First-principles data

| Crystal | Space group | System | Method | Remark | Result |
|---|---|---|---|---|---|
| tetragonal Cr3Mn4 | I4/mmm | - | rev-vdW-DF2 | - | average DOS within approximately ±0.2 eV of the Fermi level 1.345 states/eV per atom |
| AgInBi | F-43m | (110) surface, 9.6 Å film | DFT (PBEsol) | doubtful | average DOS within approximately ±0.2 eV of the Fermi level 0.585 states/eV per atom |
| MgYAl4 | - | (100) surface slab, thickness ≈ 9 Å, indexed as {11-20} in the underlying hexagonal cell, Cd substituted for the outermost Mg | HSE06 hybrid DFT | - | average DOS within approximately ±0.2 eV of the Fermi level 0.370 states/eV per atom |
| tetragonal Ti2Nb2CN3 | P4/mmm | - | HSE06 hybrid DFT | - | average DOS within approximately ±0.2 eV of the Fermi level 0.346 states/eV per atom |
| trigonal YIr2O6 | P-31m | (11-20) face, film thickness 7.8 Å | r2SCAN meta-GGA | not the ground state | average DOS within approximately ±0.2 eV of the Fermi level 0.265 states/eV per atom; spin polarisation in the vicinity of the Fermi level -52.31 % |
| hexagonal Mg4PtPdGe2 | P-6m2 | (11-20) face, film thickness 4.4 Å | MS-B86bl | - | average DOS within approximately ±0.2 eV of the Fermi level 0.431 states/eV per atom |
| tetragonal ScHfSn | P4/nmm | (100) face, film thickness 8.4 Å | HSE06 hybrid DFT | - | average DOS within approximately ±0.2 eV of the Fermi level 0.759 states/eV per atom |
| tetragonal dimanganese boride | I4/mcm | - | DFT-LDA | - | average DOS within approximately ±0.2 eV of the Fermi level 0.821 states/eV per atom |
| tetragonal Zr2Co2Cu | P4/mbm | (101) face, film thickness 12.2 Å | DFT (PBEsol) | - | average DOS within approximately ±0.2 eV of the Fermi level 0.917 states/eV per atom |
| trigonal Ni7Cu2 | P-31m | (11-20) face, film thickness 8.5 Å | HSEsol | doubtful: the cells may be in different spin or electronic states, so their differences needn't come from the stated change | average DOS within approximately ±0.2 eV of the Fermi level 0.239 states/eV per atom; spin polarisation in the vicinity of the Fermi level -22.87 %; largest on-site spin moment 1.005 μB |
| SrNiCu2 | R-3m | (10-10) surface, 7.1 Å film | HSE06 hybrid DFT | - | average DOS within approximately ±0.2 eV of the Fermi level 0.401 states/eV per atom |
| tetragonal CaRu2C2 | I4/mmm | (100) face, film thickness 5.7 Å | r2SCAN+SOC | - | average DOS within approximately ±0.2 eV of the Fermi level 0.465 states/eV per atom |
| tetragonal RuIr8 | I4/mmm | - | DFT (PBEsol) | - | average DOS within approximately ±0.2 eV of the Fermi level 0.829 states/eV per atom; VRH shear modulus G 248.7 GPa; E_VRH 613.8 GPa; elastic modulus C11 742.2 GPa; elastic modulus C12 157.8 GPa; elastic modulus C13 254.2 GPa |
| La2Ir | - | (10-10) film, about 11 Å thick, with Ce for the outermost La | LDA (VWN) | - | average DOS within approximately ±0.2 eV of the Fermi level 3.322 states/eV per atom; spin polarisation in the vicinity of the Fermi level 67.77 %; largest on-site spin moment 0.818 μB |
| tetragonal Mo4Rh5Zn | P4/mmm | - | HSE06 hybrid DFT | - | average DOS within approximately ±0.2 eV of the Fermi level 0.422 states/eV per atom |
| tetragonal Mg3Sc4Cu | P4/mmm | (110) face, film thickness 6.9 Å | DFT (PBEsol) | - | average DOS within approximately ±0.2 eV of the Fermi level 1.406 states/eV per atom |
| monoclinic TaV2N | C2/m | - | PBEsol+SOC | - | average DOS within approximately ±0.2 eV of the Fermi level 0.591 states/eV per atom |
| CoCr2Te4 | - | (001) surface slab, ≈12-Å-thick layer with the outermost Te substituted by S, indices in the ordered crystal's lattice basis | DFT (PBEsol) | - | average DOS within approximately ±0.2 eV of the Fermi level 0.675 states/eV per atom; spin polarisation in the vicinity of the Fermi level 49.94 %; largest on-site spin moment 2.992 μB |
| orthorhombic SrCaAuAl | Amm2 | (110) face, film thickness 9.4 Å | DFT (PBEsol) | - | average DOS within approximately ±0.2 eV of the Fermi level 0.818 states/eV per atom |
| monoclinic Ag3Al5 | Cm | - | r2SCAN meta-GGA | - | average DOS within approximately ±0.2 eV of the Fermi level 0.239 states/eV per atom |
| VMoMnFeAl | R3m | - | HISS | - | average DOS within approximately ±0.2 eV of the Fermi level 0.425 states/eV per atom |
| tetragonal Ru3PtGeSi3 | P4mm | (110) face, film thickness 10.6 Å | HSE06 hybrid DFT | doubtful | average DOS within approximately ±0.2 eV of the Fermi level 0.219 states/eV per atom |
| monoclinic Y2CrMoCSi2 | Cm | - | DFT (PBEsol) | - | average DOS within approximately ±0.2 eV of the Fermi level 0.341 states/eV per atom; VRH shear modulus G 80.60 GPa; E_VRH 204.2 GPa; Poisson's ratio (Voigt–Reuss–Hill average) 0.267; longitudinal wave speed c_L in a polycrystal 6.654 km s⁻¹; v_t (polycrystal) 3.751 km s⁻¹ |
| tetragonal Y2SiS | I41/amd | (001) face, film thickness 11.3 Å | r2SCAN meta-GGA | - | average DOS within approximately ±0.2 eV of the Fermi level 0.112 states/eV per atom |
| MgCo3Al2 | - | (110) surface slab, about 8 Å thick, with gallium in place of the outermost aluminum | r2SCAN meta-GGA | - | average DOS within approximately ±0.2 eV of the Fermi level 0.467 states/eV per atom; spin polarisation in the vicinity of the Fermi level -26.96 %; largest on-site spin moment 1.762 μB |
| tetragonal Co2Ni3Cu2 | I4mm | (100) face, film thickness 3.7 Å | DFT (PBEsol) | - | average DOS within approximately ±0.2 eV of the Fermi level 1.157 states/eV per atom; spin polarisation in the vicinity of the Fermi level -72.35 %; largest on-site spin moment 1.953 μB |
| MgPdGa | - | (10-10) surface slab, ≈8-Å-thick layer with the outermost Ga substituted by Al, indices in the ordered crystal's lattice basis | MS0 | - | average DOS within approximately ±0.2 eV of the Fermi level 0.430 states/eV per atom |
| Fe4Pd4Ni5 | - | (100) surface slab, thickness: approx. 9 Å, indexing: ordered cell | DFT (PBEsol) | - | average DOS within approximately ±0.2 eV of the Fermi level 0.848 states/eV per atom; spin polarisation in the vicinity of the Fermi level -63.68 %; largest on-site spin moment 3.143 μB |
| tetragonal TiWN | I41md | (110) face, film thickness 7.4 Å | v2-sregTM | - | average DOS within approximately ±0.2 eV of the Fermi level 0.750 states/eV per atom |
| trigonal BaLaPd2P2 | P-3m1 | (11-20) face, film thickness 6.3 Å | DFT (PBEsol) | - | average DOS within approximately ±0.2 eV of the Fermi level 0.753 states/eV per atom |
| TiAg | - | (101) film, about 14 Å thick | DFT-LDA | - | average DOS within approximately ±0.2 eV of the Fermi level 0.810 states/eV per atom |
| tetragonal Y5Ir4Ni | P4/mmm | (110) face, film thickness 9.4 Å | DFT (PBEsol) | - | average DOS within approximately ±0.2 eV of the Fermi level 0.585 states/eV per atom |